DFT results

[HSE] Al3GaP4 in #215, point defect Nb(Al), chemically ordered alloy: PL FWHM (300 K, electron capture, initial charge +1) = 0.24 eV
[r2SCAN+rVV10] (101) surface of α-cristobalite SiO2 with 4.9 Q³ silanols per nm², reaction O-ZnMe* + NH3 → O-Zn(NH2)* + CH4 (co-reactant's ligand exchange; following O-H* + ZnMe2 → O-ZnMe* + CH4; the grafted Zn is bonded to one O of the surface), simulation cell of area 1.63 nm²: theoretical E_LUMO − E_HOMO of the thin slab before the step (surface states counted) = 5.62 eV, theoretical final-state band gap E_g of the thin slab (with surface states, without any gas-phase product) = 4.47 eV
[LAK on r2SCAN geometries] GaAlAs2 (P-4m2) with Mg on 6.25% of the Al sites (6.8×10²⁰ cm⁻³), ordered alloy, periodic array of neutral dopants, at the undoped r2SCAN lattice, no spin-orbit coupling (remark: the same calculation in HSE06 missed its lab check): blue shift of the absorption edge = 0.166 eV, optical m* for p-type carriers = 0.521 m_0, unscreened Drude plasma energy = 1.35 eV
[LAK on r2SCAN geometries] In2O3 in the amorphous phase, In atom (bonded to 6 O; 3.88 Å from the defect) at interstitial H (charge +1; as a hydroxyl; nearest metals In at 2.4 Å, In at 2.4 Å, In at 2.5 Å, In at 2.7 Å and In at 3.5 Å) (remark: such values missed their lab check, which had only other elements; a learned potential made the glass; the structure isn't a minimum in HSE06; the sign means little, as η is near 1): C_Q (e²qQ/h) of ¹¹⁵In = -150 MHz
[ωB97M-V/SMD//B3LYP-D4] aqueous HCl etching of the Ge-O bond in a Ge(GeH3)3-OGeH3 cluster modelling native germanium oxide, associative reaction path, 1 M etchant as a preformed complex, 3 added explicit waters (remark: this method missed its lab check; rough, as its top isn't a saddle): maximum Gibbs energy rise from the reactants or any minimum to a later transition state at 25 °C = 22.8 kJ/mol, log10(k_Eyring/s⁻¹) per bond at 25 °C with 1 mol/L pre-associated etchant = 8.8
[r2SCAN+rVV10] Au(111) slab, initially bare, with F surface coverage of 20.6 atoms per square nanometre, reaction 1/2 F2(g) → F(surface), cell area 0.87 nm² (remark: this method missed its lab check; a rebuilt layer, which a real surface needn't reach): average ΔE of reaction over the coverage range from zero to the present coverage = -1.71 eV, avg. reaction energy, initial coverage 13.7 nm⁻², final coverage as stated = -1.57 eV
[HSE06 on r2SCAN geometries] amorphous In-Ga oxide (In:Ga = 3:1), O atom (bonded to 4 In; 2.88 Å from the defect) at an O vacancy holding one H (charge +1; as H on metal; the missing O was bonded to 4 In; nearest metals In at 2.2 Å, In at 2.3 Å, In at 2.3 Å, In at 2.4 Å and In at 3.6 Å) (remark: such values missed their lab check; a learned potential made the glass): ¹⁷O quadrupole coupling C_Q (eQV_zz/h) = 2.02 MHz
[rev-vdW-DF2 on r2SCAN+rVV10 geometries] GeSe glass, reaction Ge-Se + NH3 → Ge-NH2 + H-Se of one molecule with one Ge-Se bond, scission of one 2.51 Å bond chosen for its low-energy product, with 3 Se around the attacked germanium and 2 Ge subtending 101° at the leaving selenium (remark: not checked against measurements; a learned potential made the glass): ΔE(free molecule + empty glass → pre-reaction complex) = 0.38 eV
[r2SCAN molecular dynamics] (100)-oriented Si0.5Ge0.5 (2×1 reconstruction, starting termination of one H per dimer atom, subsequent HCl uptake of 3.3 nm⁻²), recoil ejection of SiHCl from the surface, individual trajectory after a 5.953 eV surface-normal kick toward the vacuum on SiHCl as a whole, linked to the slab by 2 Si–Ge bonds, its Si located 3.49 Å below the uppermost atom, 1.22 nm² cell at 0 K: highest force resisting detachment of SiHCl from the surface = 3.98 eV/Å, Δz of SiHCl at F_max = 1.02 Å, SiHCl desorption angle, measured from the normal as it comes clear = 25 deg, in-plane centre-of-mass kinetic energy of the SiHCl group as it comes free = 0.07 eV, rovibrational kinetic energy of SiHCl as it clears the surface = 0.39 eV, total kinetic energy of the slab atoms at the moment the SiHCl comes clear = 1.21 eV
[harmonic transition-state theory on RPBE//rev-vdW-DF2] dissociation of SiBrCl3* into SiCl3* and Br* on the Si-terminated HfSi(210) surface (lattice parameters b < c < a) (remark: the path may rise further; only an estimate, as no saddle converged): log10 of the reverse rate constant in s⁻¹ at 300 °C, per site at unit coverages = -8.0, log10 of the reactive sticking probability at 300 °C = -9.5
[ωB97M-V/SMD//B3LYP-D4] the aqueous cleavage of the Sn-O bond of Sn(OH)3-OSi(OH)3 (a cluster model of a silicate of Sn) by F⁻, 3 further explicit waters, etchant at 1 mol/L, a path on which the metal first binds the new group (remark: this method missed its lab check; includes the metal's uptake of water; the metal may hold too few waters; forms with a further bridge, which can be much lower, were left out): electronic energy change on forming the reactant complex from the isolated reactants = -141.1 kJ/mol
[harmonic transition-state theory on rev-vdW-DF2] the reaction H2* → 2 H* on Si-terminated NiSi2(111) precovered with 7.8 H per nm², 1.15 nm² cell (remark: this method missed its lab check on clean surfaces' barriers; DFT didn't follow the whole path): log10 of the rate constant of the forward reaction in s⁻¹ at 200 °C = -1.0, log10 of the rate constant of the forward reaction in s⁻¹ at 300 °C = 0.8, log10 of the rate constant of the forward reaction in s⁻¹ at 400 °C = 2.1, log10 of the reverse rate constant in s⁻¹ at 300 °C, per site at unit coverages = 6.1, log10 of the unblocked reaction probability per gas-surface encounter at 300 °C (no blocking by the layer) = -10.7
[r2SCAN+rVV10] adsorbed iron cluster of 4 atoms on clean ZrN(100), not reacted with the substrate (remark: this method missed its lab check; its magnetic state differs between methods): energy of the heaped or upright form relative to the flat-lying form = 0.84 eV
[r2SCAN ΔSCF on r2SCAN+rVV10 geometries] bare m-HfO2(001) surface, surface Hf atom (bonded to 5 O, and to C of the adsorbate; 0.7 Å below the adsorbate-free surface's top heavy atom) beside intact adsorbed InMe3, adsorbate coverage of 0.95 per nm² (remark: its lab check passed, but had no case like this; the surface is metastable, as it has a lower form; less sure for a transition metal in a compound): E_B(Hf 4f7/2) − E_B(substrate Hf 4f7/2) = 0.01 eV, Hf 4f7/2 initial-state shift vs. the substrate line = -0.02 eV, core-hole screening contribution to the Hf 4f7/2 BE shift relative to the substrate signal = 0.03 eV
[HSE] α-molybdenum trioxide in #62, point defect W(i) (remark: a lower state may be missing; spin-orbit coupling matters here, and is left out; less sure for a partly filled d or f shell; an unsure finite-size correction; the host's gap is unsure; this method missed its lab check): transition level ε(+6/+5) measured from the VBM = 1.44 eV, transition level ε(+6/+5) measured down from the CBM = 2.08 eV
[r²SCAN] amorphous multicomponent oxide with In, Ga and Zn cations in a mole ratio of 2:1:2, Zn atom (neighbours O at 1.98, 1.99, 2.06 and 2.08 Å; nearest metal Zn at 2.82 Å; 4.18 Å from the defect) at an O vacancy with one H 3.8 Å away (charge 0; as H on metal; the missing O was bonded to 2 In and 1 Zn; the metals nearest to the vacant site are Zn at 1.6 Å, Ga at 1.8 Å, Zn at 2.2 Å, Zn at 3.1 Å and In at 3.1 Å) (remark: not checked against measurements; a learned potential made the glass; the isotropic part lacks core polarization; this form is never the stable one in HSE06): A_iso(⁶⁷Zn) = 25.7 MHz, smallest-magnitude principal value of the ⁶⁷Zn hyperfine tensor = 24.9 MHz, ⁶⁷Zn hyperfine coupling A_yy (intermediate-magnitude principal value) = 25.1 MHz, ⁶⁷Zn HFC tensor principal value of greatest magnitude = 27.2 MHz